Ti3SiC2 (P63/mmc), diffusion of interstitial W by r²SCAN => Bader charge on W in the most stable configuration -0.78 e, magnetic moment of W in the lowest-energy state 0.0 μ_B, relaxation volume in the lowest-energy state 15.6 Å^3, shortest W–Si interatomic distance in the most stable configuration 2.37 angstrom, shortest W–Ti interatomic distance in the most stable configuration 2.56 angstrom
reaction C6H6* → CHCHCHCHCHCH* on Co(0001) by rev-vdW-DF2 (remark: this method missed its lab check) => E_a from the adsorbed reactant 0.94 eV, E_TS relative to the gas-phase reactant -0.69 eV
Si2N2O (Cmc21), complex formed by the N vacancy and F at the O position, charge -1, spin 1/2, about C1 symmetry, nucleus: Si with 1 O at 1.63 Å and 3 N at 1.72 to 1.73 Å, 2.99 Å from the atom with the most spin by HSE => net unpaired spin inside the atomic Voronoi polyhedron 0.012 electrons, s-projected spin magnetization within the atom's PAW sphere 0.003 electrons, p-projected spin magnetization within the atom's PAW sphere 0.005 electrons, atomic d spin population ρ_d (PAW sphere) 0.002 electrons
gas-phase electron-impact dissociative ionization e + LaCl2(SH) → LaCl2⁺ + SH + 2e by ωB97M-V//ωB97X-D3(BJ) (remark: not checked against measurements) => thermodynamic threshold (T = 0 K) 9.91 eV
vacancy-compensated ZrO2:Y (space group P42/nmc, 12.5 at.% Y on a cation basis, 3.12% of O sites empty, dopants successively filling neighboring cation planes ⊥ b of the polar phase), stress-free, Zr28Y4O62 cell by HSE06 on r2SCAN+rVV10 geometries (remark: not checked against measurements; the polar phase is strongly distorted) => highest occupied energy level vs. that of the polar Pca2_1 polymorph, aligned on the anions -0.08 eV, lowest unoccupied level relative to that of the polar Pca21 phase, aligned at the anions 0.10 eV
Mo(acac)3/O2 thermal ALD process for Mo on Mo(110), doses: 10 Pa for 2 s then 100 Pa for 10 s, with 5 s purges, acac: acetylacetonate by a mean-field microkinetic model on RPBE//rev-vdW-DF2 (worse than guessing on published processes) (remark: this model missed its lab check; the precursor already loosens a ligand as it lands; the model has no sink for the precursor's carbon, so any that stays limits growth; saturation is unsure, as dense layers rebuild the surface) => bottom of the ALD process temperature window, scan of 50–400 °C 375 °C
porous organosilicate glass (SiCOH) with a CH3:Si ratio of 2:3 (Si27C18O45H54 model), reaction Si-CH3 + HF → Si-F + CH4 of one molecule with one Si-CH3 bond, at one 1.84 Å bond picked for a low transition state, with the attacked Si bonded to O at 1.62, O at 1.62, O at 1.63 and C at 1.84 Å, and the leaving C to H at 1.09, H at 1.09, H at 1.10 and Si at 1.84 Å at angles of 110°, 111° and 111° to the bond by transition-state theory on r2SCAN+rVV10 (remark: not checked against measurements; the glass is a bond-switching model; may be several orders of magnitude too high; no tunnelling or back reaction) => log₁₀ of the elementary-step rate constant in s⁻¹ once the molecule has reached the bond, at 25 °C -15.3, base-10 logarithm of the per-bond reaction rate in s⁻¹ under equilibrium with the gas phase (p = 1 bar, T = 25 °C) -15.5
bare NiSi (010) substrate (Pnma axes, b < a, c), surface Ni atom (bonded to 4 Si, and to Cl and Mo of the adsorbate; 0.4 Å above the adsorbate-free surface's top heavy atom) beside intact adsorbed MoO2Cl2, coverage 0.89 per nm² by r2SCAN ΔSCF on r2SCAN+rVV10 geometries (remark: its lab check passed, but had no case like this; the thin slab distorts; the surface is metastable, as it has a lower form) => ΔBE(Ni 2p3/2) vs. the substrate peak -0.84 eV, initial-state contribution to the Ni 2p3/2 core-level shift relative to the substrate peak -0.78 eV, final-state component of the Ni 2p3/2 CLS (referenced to the substrate line) -0.06 eV
α-Al2O3 (R-3c), interstitial H, charge +1, no free-carrier scattering, 1e20 defects/cm³, averaged over directions by HSE06 (partly with r2SCAN force constants) + T-matrix and Boltzmann transport (remark: the same calculation in r2SCAN missed its lab check on dopants that give free carriers; the defect's scattering is probably a little low) => lattice thermal conductivity (LTC) at T = 200 K 63.5 W/(m K), lattice thermal conductivity (LTC) at T = 400 K 24.2 W/(m K), lattice thermal conductivity (LTC) at T = 600 K 15.7 W/(m K)
Si(100)-(2×1) slab fully I-capped at the dimers, one I per dimer atom, etch step (*Si)2(*SiI)SiI + HI(g) → (*Si)2SiI2 + *SiHI (HI breaking the Si-Si dimer bond), 1.18 nm² cell by r2SCAN+rVV10 (remark: includes the strain of a crowded layer) => length of the newly formed Si-I bond in the product 2.51 angstrom, length of the newly formed Si-H bond in the product 1.54 angstrom
crystalline silicon (Fd-3m) with 3.9×10²⁰ cm⁻³ of carbon impurities occupying 0.781% of the lattice sites, periodic array of neutral dopants, at the undoped r2SCAN lattice, no spin-orbit coupling by LAK on r2SCAN geometries (remark: not checked against measurements) => host-band free-carrier count per dopant 0.00
SiHF3* → SiF3* + H* on Ru(0001) by rev-vdW-DF2 (remark: not checked against measurements) => reaction energy E_rxn, non-interacting separate adsorbates -1.45 eV
clean (-111)-oriented monoclinic HfO2 surface, surface O atom (bonded to 3 Hf, and to Mo of the adsorbate; 1.2 Å below the adsorbate-free surface's top heavy atom) beside the adsorbed product of the step MoO2Cl2 → MoO2Cl* + Cl*, coverage 0.76 per nm² by r2SCAN+rVV10 (remark: the product may have lower forms) => minimum bond distance r_min(O–Hf) 2.11 angstrom, maximum O–Hf bond length 2.23 angstrom, d(O–Mo_ads) 2.24 angstrom
CH3CHCH2 adsorbed on Al-terminated γ-TiAl(110) by detailed balance with unit sticking on r2SCAN+rVV10//rev-vdW-DF2 (remark: the same calculation in rev-vdW-DF2 missed its lab check on binding energies; the slab's lower magnetic state isn't used) => log10(k_des/s⁻¹) at 200 °C 11.6, log10(k_des/s⁻¹) at 300 °C 12.2, log10(k_des/s⁻¹) at 400 °C 12.6
flat, adsorbate-free fcc Rh(310) surface, primitive surface cell by PBEsol + Boltzmann transport (remark: the same calculation in r2SCAN missed its lab check) => diffuse scattering fraction 1 - p (0 for specular scattering) 0.839, dρ/d(1/t) per surface in the thick-film limit, averaged over transport directions 5.45 μΩ cm nm, Δρ·d per surface, thick-film limit, I ∥ [001] 5.58 μΩ cm nm, Δρ·d per surface, thick-film limit, I ∥ [1-30] 5.31 μΩ cm nm, complement of the specularity parameter, 1 - p, before structural relaxation (0 for specular scattering) 0.824, Δρ·d per surface, thick-film limit, p = 0 6.49 μΩ cm nm
perovskite SrHfO3 with 1 Sr vacancy and 1 O vacancy in 8 formula units, lowest arrangement found, stress-free, space group Pm, pseudocubic axes a ≤ b ≤ c by GGA-PBEsol (remark: the same calculation in PBEsol on the r2SCAN+rVV10 structure missed its lab check) => a-axis high-frequency permittivity ε_∞ 4.31, ε_∞ (E ∥ b) 4.33, high-frequency relative permittivity parallel to the c axis 4.20
Ga2O3 (C2/m), β-gallia-type structure, axes b < c < a, β = 104°, in shear on (001) along [010], other stresses relaxed by r²SCAN => d(Ga–O) of the most stretched bond at shear strain γ = 10.5% 2.334 angstrom, d(Ga–O) of the most stretched bond at shear strain γ = 14% 2.673 angstrom
the gas-phase dissociation tBu-amd → (CH3)2CNC(CH3)NC(CH3)3 + CH3, parent molecule: the neutral radical of the N,N'-di-tert-butylacetamidinato ligand by ωB97M-V//ωB97X-D3(BJ) (remark: not checked against measurements) => dissociation energy at 0 K 0.71 eV
Sc(Zr) substitutional point defect at the 180° domain wall with (010) wall plane in FE orthorhombic Pca2_1 ZrO2, with the tetragonal pattern kept and the polar layers in register, charge -1, defect at (0, 0, 0) of the non-polar parent's cell, one defect per 54 Å² of wall by HSE06 on r2SCAN+rVV10 geometries (remark: not checked against measurements; uncorrected for its images' field, which can attract the wall) => magnitude of the defect energy difference between the two domains 0.001 eV
lone Cu adatom on an Ag-doped Cu(111) surface (1/4 of top-layer sites substituted) by transition-state theory on RPBE with r2SCAN+rVV10's prefactor (remark: not checked against measurements; the added element's arrangement is assumed; the prefactor is assumed, and may be tenfold off) => per-path rate constant for adatom exchange with a surface atom at 25 °C 0.0058 s⁻¹, per-path rate constant for adatom exchange with a surface atom at 100 °C 5.4 s⁻¹, per-path rate constant for adatom exchange with a surface atom at 250 °C 13000 s⁻¹, per-path rate constant for adatom exchange with a surface atom at 400 °C 1e+06 s⁻¹
amorphous mixed oxide of indium, gallium and zinc in the atomic proportions 1:3:2, H atom (neighbours Ga at 1.60 Å (which has 3 O), Zn at 1.85 Å (3 O); nearest O at 2.64 and 2.65 Å) at an O vacancy holding two H (charge +1; as one H on metal and a hydroxyl; the missing O was bonded to 2 Ga and 2 Zn; nearest metals Zn at 1.7 Å, Ga at 1.9 Å, Ga at 2.3 Å, Zn at 2.5 Å and Ga at 3.4 Å) by LAK on r2SCAN geometries (remark: not checked against measurements; a learned potential made the glass; it may ionize in a larger cell; this form is never the stable one in HSE06) => ¹H isotropic hyperfine parameter a 37.8 MHz, ¹H HFCC (smallest-magnitude principal component) 29.2 MHz, principal ¹H hyperfine coupling constant of intermediate magnitude 30.1 MHz, largest-magnitude principal value of the ¹H hyperfine tensor 54.1 MHz
alpha-quartz SiO2, interstitial Si, net spin 0 μB at charge +4 and 1 μB at charge +3, in a metastable form at charge +3 by r²SCAN (remark: one charge is never the lowest (negative U); an unsure charge correction; the carrier changes its orbital on the way; one vibration describes it poorly; such barriers missed their lab check, and real ones can be far lower) => classical activation energy for hole capture at charge +3, from the CC diagram 0.18 eV
amorphous mixed oxide of indium, gallium and zinc in the atomic proportions 1:1:4, Ga atom (neighbours O at 1.81, 1.83 and 1.85 Å; nearest metal Zn at 2.80 Å; 1.88 Å from the defect) with the most spin in its sphere at an O vacancy (charge +1; the missing O was bonded to 1 Ga and 2 Zn; nearest metals Zn at 1.8 Å, Ga at 1.9 Å, Zn at 2.3 Å, Zn at 3.5 Å and Zn at 3.6 Å) by LAK on r2SCAN geometries (remark: a learned potential made the glass; this form is never the stable one in HSE06) => s-projected atomic spin population (PAW sphere) 0.052 electrons, p-projected spin density integrated over the atomic PAW sphere 0.080 electrons, spin-up minus spin-down d occupation in the atom's PAW sphere 0.010 electrons
amorphous InGaZnO4 of low density (5.24 g/cm³), O atom (bonded to 2 In and 2 Zn; 2.44 Å from the defect) at interstitial H (charge -1; as H on metal; nearest metals Zn at 1.8 Å, In at 1.9 Å, Zn at 2.7 Å, Ga at 2.7 Å and In at 2.8 Å) by LAK on r2SCAN geometries (remark: such values missed their lab check; a learned potential made the glass; usually not the lowest form at this charge; includes a lasting rearrangement of the glass) => ¹⁷O QCC (C_Q) -1.13 MHz